{"formula": "GeF + Cl channel of gas-phase GeFCl dissociation", "xc": "ωB97M-V//ωB97X-D3(BJ)", "remark": "not checked against measurements", "bond dissociation energy at 0 K [eV]": 4.23}
{"formula": "NH2CH2CH2N(ads) → NHCH2CH2N(ads) + H(ads) on NiAl(110) with mixed Al/Ni termination", "xc": "optB88-vdW//rev-vdW-DF2", "remark": "the same calculation in rev-vdW-DF2 missed its lab check", "activation barrier from the adsorbed reactant [eV]": 1.07}
{"formula": "hexagonal titanium", "sg": "P63/mmc", "case": "(01-14)-oriented surface, unreconstructed, vicinal to (0001)", "xc": "RPBE on rescaled PBEsol geometries", "remark": "not checked against measurements", "surface energy [J/m2]": 1.90, "expt.": "Ti (phase not stated): mean surface energy 1.69 J/m² (at the melting point)"}
{"formula": "bare Ru(0001)", "case": "bis(ethylcyclopentadienyl)ruthenium adsorbed on a full inhibitor layer of C6H6 (bound by C6H6 → C6H6*; 2.5 per nm²), 1.57 nm² cell", "xc": "r²SCAN+rVV10", "remark": "not checked against measurements", "molecular adsorption energy (negative if bound) [eV]": -0.81}
{"formula": "the gas-phase dissociative electron attachment e⁻ + SnH2(OH) → SnH(OH) + H⁻", "xc": "PBE0-D3(BJ)//ωB97X-D3(BJ)", "remark": "not checked against measurements", "thermochemical threshold energy at 0 K [eV]": 0.92}
{"formula": "a-SiO2 (1.4 free OH nm⁻²)", "case": "etch step (*O)3SiF + HF(g) → (*O)2SiF2 + *OH (HF breaking the Si-O back bond, with a neighbouring group of the surface as the proton's relay), at the Si that starts bonded to F at 1.58, O at 1.62, O at 1.64 and O at 1.66 Å, whose 1.62 Å bond breaks, 1.45 nm² cell", "xc": "transition-state theory on HSE06-D3(BJ)//r²SCAN+rVV10", "remark": "r2SCAN+rVV10 missed its lab check on barriers; one patch of a glass that a learned potential made; one site of one small amorphous model; the surface is metastable, as it has a lower form", "log10 of the rate of crossing the barrier in s⁻¹ (from the gas at 1 Torr, per free site, 25 °C)": -18.7, "log10 of the rate of crossing the barrier in s⁻¹ (from the gas at 1 Torr, per free site, 250 °C)": -9.6, "log10 of the rate of crossing the barrier in s⁻¹ (from the gas at 1 Torr, per free site, 600 °C)": -4.7, "log10 of the rate constant of crossing the barrier in s⁻¹ (from the adsorbed state, 25 °C)": -14.8, "log10 of the rate constant of crossing the barrier in s⁻¹ (from the adsorbed state, 250 °C)": -3.3, "log10 of the rate constant of crossing the barrier in s⁻¹ (from the adsorbed state, 600 °C)": 2.8}
{"formula": "bond scission of adsorbed W(CH3) that gives W(CH2)* and H* on tungsten (110)", "xc": "rev-vdW-DF2", "remark": "this method puts whole depositions too far uphill", "reaction energy (each species adsorbed separately) [eV]": -0.41}
{"formula": "amorphous InGaZnO4 (cooled at 270 K/ps)", "case": "O atom (bonded to 2 In and 1 Ga; to 2 In, 1 Ga and 1 Zn without the defect; 3.22 Å from the defect) at an O vacancy holding one H (charge +1; as H on metal; the missing O was bonded to 1 In and 3 Zn; nearest metals Zn at 1.9 Å, Zn at 2.3 Å, In at 2.6 Å, Zn at 2.9 Å and Ga at 3.2 Å)", "xc": "DFT (r2SCAN)", "remark": "not checked against measurements; a learned potential made the glass; includes a lasting rearrangement of the glass; without the cell's charged background, about 0.2 eV higher per unit of positive charge; with the core hole its sign may differ", "initial-state O 1s binding-energy shift (relative to its element's mean in the defect-free film) [eV]": -0.47, "initial-state O 1s binding-energy shift (relative to the same atom without the defect) [eV]": -0.40}
{"formula": "solid CH3GeNO (SMILES O=C=[N][GeH3])", "case": "molecular crystal, space group Pnma, 4 formula units per primitive cell", "xc": "rev-vdW-DF2", "remark": "this method missed its lab check on differences between like compounds; melting and decomposition are ignored; this functional's sublimation energies depend on the pseudopotentials", "log10 of the vapor pressure in Pa (-125 °C)": -2.7, "log10 of the vapor pressure in Pa (-75 °C)": 1.7, "log10 of the vapor pressure in Pa (-25 °C)": 4.3, "log10 of the vapor pressure in Pa (25 °C)": 5.9, "sublimation temperature at a vapor pressure of 1 Torr [K]": 205}
{"formula": "single N atom inserted into amorphous WSi2", "case": "in one cell, at the most stable site, with nearby atoms Si 1.87, Si 1.87, Si 1.92, W 2.16, W 2.17 Å away, without zero-point energy", "xc": "PBEsol on rescaled r²SCAN geometries", "remark": "not checked against measurements; a learned potential made the glass", "solution energy at the most stable site (per atom, from N2 gas) [eV]": -1.04}
{"formula": "pair of neutral Se and Br atoms in vacuum", "case": "lowest electronic state found, head-on collision, by centre-of-mass energy", "xc": "scalar-relativistic Hartree-Fock", "remark": "not checked against measurements", "distance of closest approach (at 1000 eV) [Å]": 0.614, "distance of closest approach (at 3000 eV) [Å]": 0.4276}
{"formula": "polar Pca2₁ phase of ZrO2 with 12.5 cat.% Al and compensating vacancies on 3.12% of O sites", "case": "stress-free, one quasi-random Zr28Al4O62 cell, lowest unconstrained path found for polarization reversal in 32 formula units", "xc": "HSE06 on r²SCAN+rVV10 geometries", "remark": "not checked against measurements; the polar phase is strongly distorted", "switching barrier [meV per formula unit]": 104.2}
{"formula": "polar orthorhombic (Pca21) ZrO2 with Sn on 3.12% of the cation sites", "case": "stress-free, one quasi-random Zr31SnO64 cell, single domain, axis 1 the long one and 3 along the polarization as counted from fluorite", "xc": "hybrid DFT (HSE06)", "remark": "not checked against measurements", "piezoelectric constant e33 [C/m²]": -1.65, "piezoelectric constant e31 [C/m²]": -2.47, "piezoelectric constant e32 [C/m²]": -1.97, "piezoelectric constant e15 [C/m²]": -0.39, "piezoelectric constant e24 [C/m²]": 0.59}
{"formula": "Sc-doped monoclinic HfO2 (P21/c) with Sc on 18.8% of cation sites and charge-compensating vacancies on 4.69% of O sites", "case": "stress-free, one quasi-random Hf26Sc6O61 cell", "xc": "r²SCAN+rVV10", "mean static permittivity (at fixed strain)": 16.4, "lowest principal static permittivity (at fixed strain)": 14.2, "middle principal static permittivity (at fixed strain)": 16.9, "highest principal static permittivity (at fixed strain)": 18.2}
{"formula": "wurtzite ZnO co-doped with Na (16.7% of cation sites) and Ga (16.7% of cation sites)", "case": "stress-free, one quasi-random Zn32Na8Ga8O48 cell, single domain", "xc": "DFT-LDA", "remark": "not checked against measurements; the gap is narrow, which makes responses unsure", "elastic constant C11 [GPa]": 181, "elastic constant C12 [GPa]": 109, "elastic constant C13 [GPa]": 97, "elastic constant C33 [GPa]": 177, "elastic constant C44 [GPa]": 35}
{"formula": "gas-phase DEA reaction YCl2Br + e⁻ → YCl2⁻ + Br", "xc": "r²SCAN-D4//ωB97X-D3(BJ)", "remark": "not checked against measurements", "thermochemical threshold energy at 0 K [eV]": 3.51}